Simulation summary

According to PET-MAD, a (311)-oriented surface of cubic K4SnO (space group F-43m, cubic) has an adsorption energy of whole NH3 by a learned potential, which relaxed the structures of -0.64 eV.
At the PET-MAD level, a (100)-oriented surface of orthorhombic ScSn3 (space group Cmcm, orthorhombic) shows an adsorption energy of whole NH3 by a learned potential, which relaxed the structures of -1.32 eV.